Computed values

crystal, symmetry, case, functional, result
Y2Hg9Ge4F24, P-1, -, r2SCAN+D4, mean atomic volume 16 A^3/atom
AcMg2Al2, I4/mmm, -, PBEsol, E_form -0.2 eV per atom
K2LiBi, P63/mmc, temperature: 300, "Boltzmann equation in PET-MAD, on a structure that the potential relaxed and DFT didn't", "direction-averaged lattice thermal conductivity at 300 K from the phonon BTE with a machine-learning interatomic potential 1.38 W m⁻¹ K⁻¹; κph at 300 K along the most thermally conductive direction, from the BTE using a machine learning potential (MLP) 1.46 W m⁻¹ K⁻¹; smallest eigenvalue of κ_lat (ML potential, phonon BTE, T = 300 K) 1.23 W m⁻¹ K⁻¹; MLIP-based Boltzmann-transport lattice thermal conductivity anisotropy (highest/lowest direction) at 300 K 1.18; average lattice thermal conductivity without isotope scattering at 300 K from the Boltzmann transport equation with a machine-learned interatomic potential 1.42 W m⁻¹ K⁻¹; phonon ⟨Γ/ω⟩ at 300 K (MLIP, BTE) 2.94 %"
HgBeTe2, I-42d, carriers: both, "HSE06 with spin-orbit coupling where it matters, averaged at 300 K", ⟨mh*⟩ (HSE06) 0.45 mₑ
V2SiO5, Fddd, -, r2SCANh, mean atomic volume 11 A^3/atom
Ti2GeO6, Pbcn, temperature: 300, HSE06, phonon thermal conductivity along c at 300 K from Boltzmann transport calculations with the HSE06 hybrid functional 8.24 W m⁻¹ K⁻¹
IrGe2, Fm-3m, -, r2SCAN+rVV10, bulk modulus 163 GPa
Ag6Cd3Sb4Se9S3, P1, -, HSE06, calculated bandgap 1.5 eV